Calculated properties

| crystal | symmetry | case | method | remark | result |
|---|---|---|---|---|---|
| step NH3* + O* → NH2* + OH* on θ-CuAl2(101) terminated by Al/Cu | - | - | optB88-vdW//rev-vdW-DF2 | the same calculation in rev-vdW-DF2 missed its lab check; the surface itself rearranges | ΔE‡ from the separately adsorbed reactants 0.73 eV |
| MoO2Cl2 on the 2×1 reconstructed Si(100) surface terminated by one Br per dimer atom | - | coverage 0.85 per nm², reacted: MoO2Cl2Br (with Br from the surface, on Si) | RPBE-D3//r2SCAN+rVV10 | not checked against measurements; other products may be lower | reaction energy for chemisorption from the gas, with reaction at the surface (negative = exothermic) 0.02 eV |
| In-Ga-Zn oxide (amorphous, 2:1:3 metal atomic ratio) | - | In atom (bonded to 6 O; to 5 O without the defect; 3.88 Å from the defect) at interstitial H (charge -1; as H on metal; nearest metals Zn at 1.7 Å, Zn at 1.7 Å, Zn at 2.5 Å, Zn at 2.7 Å and In at 3.0 Å) | LAK on r2SCAN geometries | such values missed their lab check, which had only other elements; a learned potential made the glass; usually not the lowest form at this charge; includes a lasting rearrangement of the glass; the sign means little, as η is near 1 | ¹¹⁵In quadrupolar coupling constant C_Q -159 MHz |
| zinc-blende SiGe | F-43m | Se on Si's site, an ordered alloy, charge +1, spin 1/2, about Td symmetry, nucleus: Si with 4 Ge at 2.38 to 2.40 Å, 2.38 Å from the atom with the most spin, mean of 12 alike | DD-PBE0 on HSE06 geometries | - | local spin population from Voronoi analysis 0.009 electrons |
| gaseous NbBr5 | - | name: niobium pentabromide | binary-encounter-Bethe (BEB) theory on G0W0 levels//ωB97X-D3(BJ) | not checked against measurements | ionization rate constant Kiz for Maxwellian electrons at Te = 2 eV 8.9e-16 m³/s; ionization rate constant Kiz for Maxwellian electrons at Te = 3 eV 7.4e-15 m³/s; ionization rate constant Kiz for Maxwellian electrons at Te = 5 eV 4.6e-14 m³/s; ionization rate constant Kiz for Maxwellian electrons at Te = 10 eV 2.2e-13 m³/s |
| bare Pd(111) surface | - | ordered monolayer of the thiol C10H5F17S (R-SH → RS* + ½ H2, R = 1H,1H,2H,2H-perfluorodecyl), 3.81 molecules per nm², 1 per cell | rev-vdW-DF2 | this kind of calculation missed its lab check; r2SCAN+rVV10's magnetism here may be an artefact; such tilts were far too large | cant angle of the chains from the surface normal 9 ° |
| antipolar orthorhombic Pbca HfO2 with 3.12% uncompensated O vacancies on the O sites | - | clamped to the polar phase's (001) plane at -2% biaxial strain, in its own lowest orientation, Hf32O62 cell | HSE06 on r2SCAN+rVV10 geometries | not checked against measurements | calculated band gap (counting any defect levels) 2.28 eV |
| silicon-rich hydrogenated amorphous silicon nitride (SiN:H) with 13% H (modelled as Si52N56H16) | - | reaction Si-H + NH3 → Si-NH2 + H2 of one molecule with one Si-H bond, at one 1.49 Å bond picked as typical, with the attacked Si bonded to 1 H, 2 N and 1 Si, and the leaving H to 1 Si | r2SCAN+rVV10 | the glass is a bond-switching model | ZPVE contribution to the reactant-complex energy (w.r.t. the infinitely separated molecule and glass) 0.15 eV; ZPE correction to the reaction energy (relative to the free gas and the empty glass, by-product removed to the gas phase) -0.15 eV |
| Sc-doped polar orthorhombic Hf0.25Zr0.75O2 (Pca2₁) with Sc on 6.25% of cation sites and charge-compensating vacancies on 1.56% of O sites | - | stress-free, one quasi-random Zr23Hf7Sc2O63 cell, lowest unconstrained path found for polarization reversal in 32 formula units | r2SCAN | not checked against measurements; its saddle is one of uniform reversal | polarization switching barrier 33.4 meV per formula unit |
| a-InGaZnO4 (6.9 OH/nm²) | - | reaction O-H* + SiH2I2 → O-SiH2I* + HI (first ligand exchange), 1.16 nm² cell | HSE06-D3(BJ)//r2SCAN+rVV10 | one patch of a glass that a learned potential made | calculated thin-slab band gap including surface states before the reaction 3.01 eV; E_HOMO (slab, vs. vacuum, before reaction) -6.69 eV; energy of the slab's lowest unoccupied state relative to the vacuum level before reaction -3.68 eV; calculated energy gap of the reacted thin slab including surface states once any gaseous product has left 2.94 eV; highest occupied orbital energy E_HOMO of the reacted slab (vacuum level at zero, any gaseous product desorbed) -6.89 eV; slab LUMO energy relative to vacuum after the reaction step (any gaseous product removed) -3.95 eV |
| the reaction Al(CH2CHCH2)* → Al* + CH2CHCH2* on Al-terminated NiAl(100) | - | - | optB88-vdW//rev-vdW-DF2 | this method puts whole depositions too far uphill | reaction energy with each species adsorbed separately -0.92 eV |
| amorphous Al2O3 surface at a coverage of 7.2 F atoms per nm² | - | I atom (bonded to Si, and to Al of the surface) of intact adsorbed SiH2I2, coverage 0.90 per nm² | r2SCAN+rVV10 | one small patch, and a learned potential made the glass; the surface is metastable, as it has a lower form | I–Si bond length 2.49 Å; distance from adsorbate I to the bonded surface Al atom 2.97 Å; z coordinate relative to the highest non-hydrogen atom of the slab without adsorbate 1.0 Å |
| GeO2/Ge(001) interface | - | O atom (bonded to 2 Ge at 1.69 to 1.88 Å with an angle of 122°; 1.9 Å from the defect's centre; 5.3 Å into the amorphous GeO2 from the interface) at a Ge dangling bond (backed by three O) (charge -1; 3.4 Å into the amorphous GeO2 from the interface) in a stack | r2SCAN ΔSCF on HSE06 geometries | atoms' shifts narrowly missed their lab check; one small model of the interface | O 1s binding energy shift relative to the average inside the defect-free amorphous GeO2 -2.05 eV |
| monolayer GaSe-type AlSe on a polar monolayer of CuInP2Se6 | - | √3×√3 on 1×1 cells, rotated by 30°, the polar layer strained to fit, the polar layer's dipole towards GaSe-type AlSe, which lies on its side with the Cu | rev-vdW-DF2 | not checked against measurements | VB edge position relative to E_vac on the upper side -5.656 eV; EC − E_vac,top -4.709 eV |
| Si-terminated TaSi2(10-12) slab with Pd substituted at one Si site 1.9 Å below the surface | - | - | BEEF-vdW on rescaled rev-vdW-DF2 geometries | the same calculation in rev-vdW-DF2 missed its lab check on pure metals | Pd_Si defect formation energy with chemical potentials from solid Pd and solid Si 1.19 eV; impurity segregation energy, E(this site) − E(same site type 4.2 Å deep) -0.15 eV |
| In-Ga-Zn oxide (amorphous, 3:1:2 metal atomic ratio) | - | O atom (bonded to 4 In; 3.38 Å from the defect) at an O vacancy with one H 2.0 Å away (charge -1; as H on metal; the missing O was bonded to 3 In; the metals nearest to the vacant site are In at 1.7 Å, In at 1.7 Å, In at 2.2 Å, Ga at 3.6 Å and Ga at 3.6 Å) | LAK on r2SCAN geometries | such values missed their lab check; a learned potential made the glass; metals trap two of the electrons, and in HSE06 such forms are almost never as stable as charge +1 | ¹⁷O quadrupole coupling constant (C_Q) 3.10 MHz |
| beta-gallium(III) oxide | - | pair made of sulfur substituting for oxygen and sulfur substituting for oxygen (SO–SO), charge +1, spin 1/2, on the O site with 3 Ga at a mean 1.91 Å and the O site with 3 Ga at a mean 1.91 Å, about Ci symmetry | r2SCAN on HSE06 geometries | this charge is never the stable one | sum of Ga atomic spin populations 0.10 electrons; sum of O atomic spin populations 0.18 electrons; sum of S atomic spin populations 0.73 electrons |
| α-quartz silica | - | technetium substituting for silicon (TcSi), charge 0, spin 1/2, about C2 symmetry, nucleus: O with 2 Si at 1.62 Å, 3.5 Å from the atom with the most spin, mean of 2 alike | HSE06 | the ground state is unsure | oxygen-17 hyperfine interaction tensor eigenvalue closest to zero -0.22 MHz; ¹⁷O principal hyperfine coupling constant (middle by magnitude) -0.32 MHz; oxygen-17 hyperfine interaction tensor eigenvalue farthest from zero -1.17 MHz; core-polarisation term of the isotropic ¹⁷O HFCC 0.09 MHz |
| F interstitial in amorphous In-Ga-O (In:Ga = 3:1) | - | mean over sites | HISS + transition-state theory with r2SCAN prefactors | a learned potential made the glass; not checked against measurements; a lower hop is often missed; one hop doesn't show how mobile it is | log₁₀(k/s⁻¹) for the lowest-barrier F hop to another site, q = -1, 100 °C -0.7; log₁₀(k/s⁻¹) for the lowest-barrier F hop to another site, q = -1, 250 °C 3.2; log₁₀(k/s⁻¹) for the lowest-barrier F hop to another site, q = -1, 400 °C 5.3 |
| amorphous In-Ga-Zn oxide (In:Ga:Zn = 2:3:1) | - | O atom (bonded to 2 Ga and 1 Zn; 3.54 Å from the defect) at interstitial H (charge +1; as a hydroxyl; nearest metals Ga at 2.5 Å, In at 2.6 Å, In at 2.8 Å, In at 2.8 Å and In at 3.1 Å) | HSE06 on r2SCAN geometries | such values missed their lab check; a learned potential made the glass | ¹⁷O quadrupole coupling constant (C_Q) -4.36 MHz |
| adlayer of dmbd on Al/Ru-terminated RuAl(110) | - | 1.77 nm² cell, dmbd: 2,3-dimethylbutadiene | r2SCAN+rVV10//rev-vdW-DF2 | not checked against measurements; lies above a mixture of thinner and denser layers in rev-vdW-DF2; the slab's lower magnetic state isn't used | mean adsorption energy per adsorbate at 2.8 per nm² (negative values mean binding) -1.76 eV |
| amorphous Ga-Zn mixed oxide with a molar Ga-to-Zn ratio of 1:2 | - | O atom (bonded to 1 Ga and 3 Zn; to 1 Ga and 2 Zn without the defect; 2.46 Å from the defect) at interstitial H (charge -1; as H on metal; nearest metals Zn at 1.7 Å, Ga at 1.8 Å, Ga at 2.7 Å, Zn at 2.8 Å and Zn at 3.0 Å) | HSE06 on r2SCAN geometries | such values missed their lab check; a learned potential made the glass; usually not the lowest form at this charge; includes a lasting rearrangement of the glass | ¹⁷O quadrupole coupling constant (C_Q) 2.91 MHz |
| product complex of the gas-phase protolysis Al(CH3CH(CH3)O)(CH3)2 + CH3SH → Al(CH3S)(CH3)2 + CH3CH(CH3)OH | - | singlet | ωB97M-V//ωB97X-D3(BJ) | not checked against measurements | enthalpy at 298 K with respect to the infinitely separated reactants -57.2 kJ/mol |
| F in hcp Ru at the symmetric tilt grain boundary with boundary plane (11-24) and rotation axis [1-100] | - | one solute atom per 0.65 nm² | RPBE | only its sign in r2SCAN was checked against measurements | ΔW_sep per solute atom (Rice-Wang), solute at the most stable site of either fracture surface, negative for embrittlement -3.90 eV |
| clean Pt(111) surface | - | surface Pt atom (bonded to 9 Pt, and to O of the adsorbate; level with the adsorbate-free surface's top heavy atom) beside intact adsorbed EtOH, coverage 0.94 per nm² | RPBE ΔSCF on r2SCAN+rVV10 geometries | - | Pt 4f7/2 binding energy (referenced to the Fermi level, calibrated to one measured line) 70.92 eV; XPS chemical shift of Pt 4f7/2 from the substrate component -0.14 eV |
| hydroxylated (-111) face of monoclinic-phase ZrO2 bearing 4.5 bridging OH groups per square nanometer | - | surface O atom (bonded to Zr, and to Al of the adsorbate; accepting an H bond from O; 0.3 Å above the adsorbate-free surface's top heavy atom) beside the adsorbed product of the step O-H* + AlMe2Cl → O-AlMeCl* + CH4, coverage 0.75 per nm² | r2SCAN+rVV10 | the product may have lower forms | O–Zr bond length 1.98 Å; r(O_surf–Al_ads) 1.73 Å; H···acceptor distance of the hydrogen bond accepted from O 2.13 Å |
| HfO2:(Al,Mo) in the polar Pca2₁ phase, on 6.25% and 3.12% of cation sites respectively | - | stress-free, one quasi-random Hf29Al2MoO64 cell, uniform polarization reversal through the tetragonal structure | r2SCAN+rVV10 | the tetragonal structure is distorted | transition-state cell volume normalised by the number of cation sites 33.20 Å^3; calculated band gap (at the transition state) 2.42 eV |
| Bi2Se3 | R-3m | cleavage on the (0001) plane, tetradymite structure, cut between atomic planes 2.80 Å apart, with Se outermost on both sides | r2SCAN+rVV10 | - | cleavage stress σ at an opening of 0.15 Å (unrelaxed) 0.57 GPa; cleavage stress σ at an opening of 0.3 Å (unrelaxed) 0.92 GPa; cleavage stress σ at an opening of 0.45 Å (unrelaxed) 1.13 GPa; cleavage stress σ at an opening of 0.6 Å (unrelaxed) 1.23 GPa; cleavage stress σ at an opening of 0.8 Å (unrelaxed) 1.27 GPa; cleavage stress σ at an opening of 1.05 Å (unrelaxed) 1.19 GPa |
| amorphous In-Ga-Zn oxide (In:Ga:Zn = 4:1:1) | - | O atom (bonded to 1 In, 1 Ga and 1 Zn; 3.29 Å from the defect) at an O vacancy with one H 3.6 Å away (charge -1; as H on metal; the missing O was bonded to 2 In, 1 Ga and 1 Zn; the metals nearest to the vacant site are Zn at 1.8 Å, In at 1.8 Å, Zn at 2.5 Å, In at 2.7 Å and In at 3.5 Å) | HSE06 on r2SCAN geometries | such values missed their lab check; a learned potential made the glass; it may ionize in a larger cell; metals trap two of the electrons, and in HSE06 such forms are almost never as stable as charge +1 | ¹⁷O quadrupole coupling constant (C_Q) 6.03 MHz |
| ferroelectric lithium tantalate | - | cerium substituting for lithium (CeLi) | HSE06 | a less sure level; less sure for a partly filled d or f shell; the host's gap is unsure; not checked against measurements | E(3+/2+) - E_VBM 2.87 eV; E_CBM - E(3+/2+) 2.55 eV |
| Al0.75Sc0.25N, layered hexagonal, buckling suppressed by constraint, cation-site dopants Zn (8.33%) and Hf (8.33%) | - | stress-free, one quasi-random Al28Sc12Hf4Zn4N48 cell | HSE06 on r2SCAN+rVV10 geometries | not checked against measurements | energy difference from the wurtzite phase, E − E_wurtzite 74.0 meV per formula unit |
| m-hafnia | - | pair made of sulfur substituting for oxygen and an oxygen vacancy (SO–VO), on the O site with 3 Hf neighbours at a mean 2.08 Å and the O site with 3 Hf neighbours at a mean 2.08 Å, net spin 0 μB at charge +2 and 1 μB at charge +1, in a metastable form at charge +1 | DD-r2SCAN | it has rearranged away from the named sites | mass-weighted displacement ΔQ between charge states +2 and +1 4.20 amu^½ Å; maximum atomic displacement between charge states +2 and +1 0.30 Å |